DFT results

Within PBEsol, a 3-atom In cluster on TiN(111) terminated by a complete F layer at the positions of the next N layer (lowest-lying isomer found, unreacted with the support) (remark: the same calculation in r2SCAN+rVV10 missed its lab check; a larger cell may hold a lower, longer shape; an idealized termination) is found to have a binding energy per atom against isolated adatoms (positive if bound) of 0.27 eV, an energy to detach one atom as an isolated adatom of 0.66 eV and a binding energy per atom against free atoms (positive if bound) of 1.19 eV.

Within r2SCAN+rVV10, a 4-atom Fe nanocluster on β-Si3N4(10-10) whose surface holds 4.5 NH2 and 4.5 NH per nm² (lowest-lying isomer found, unreacted with the support) (remark: this method missed its lab check; may include a change of the surface itself; an atom lies within the surface; rests on an intact structure that is metastable against reacting with the surface) is found to have a binding energy per atom against isolated adatoms (positive if bound) of 1.28 eV and an energy to detach one atom as an isolated adatom of 2.18 eV.

Within r2SCAN+rVV10, a 2-atom Mo cluster adsorbed on H-passivated Si(100)-2×1, one H bonded to every dimer atom (minimum-energy geometry found, adsorbate–surface reaction allowed) (remark: this method missed its lab check; an atom lies within the surface; the lowest form lies wholly beneath the top layer; it reacts with the surface, and a lower structure may well be missing) is found to have a binding energy per atom against isolated adatoms (positive if bound) of 0.11 eV, an energy per atom relative to the bulk metal of 2.46 eV and a binding energy per atom against free atoms (positive if bound) of 3.53 eV.

Within r2SCAN+rVV10, a supported Ti_3 cluster on 1L PtSe2 (1T polytype) (minimum-energy geometry found, adsorbate–surface reaction allowed) (remark: this method missed its lab check; an atom lies within the surface; it reacts with the surface, and a lower structure may well be missing) is found to have a binding energy per atom against isolated adatoms (positive if bound) of 0.65 eV, an energy per atom relative to the bulk metal of -1.38 eV and a binding energy per atom against free atoms (positive if bound) of 6.26 eV.